Simulation summary

Within harmonic transition-state theory on r2SCAN+rVV10//rev-vdW-DF2, SiOH(a) → OH(a) + Si(a) on the Ru(10-15) facet (remark: the same calculation in rev-vdW-DF2 missed its lab check on barriers) is found to have a log10 of the forward rate constant in s⁻¹ (200 °C) of 1.2, a log10 of the forward rate constant in s⁻¹ (300 °C) of 3.2, a log10 of the forward rate constant in s⁻¹ (400 °C) of 4.6 and a log10 of the backward rate constant in s⁻¹ (300 °C, per site at unit coverages) of 3.3. the reaction MoOBr3* → MoBr3* + O* on Mo(110) precovered with 8.0 O per nm² (1.12 nm² cell) was studied in harmonic transition-state theory on optB88-vdW//rev-vdW-DF2 (remark: the same calculation in rev-vdW-DF2 missed its lab check on clean surfaces' barriers; the layer rearranges into a higher form than its reference, and a lower one may exist; the barrier may be far too high, as the top wasn't joined to the reactant; no saddle, as the path falls straight to the products; may be too fast, as any rise to the separated fragments isn't counted), where its log10 of the forward rate constant in s⁻¹ (200 °C) equals 6.2, its log10 of the forward rate constant in s⁻¹ (300 °C) equals 7.2 and its log10 of the forward rate constant in s⁻¹ (400 °C) equals 7.9.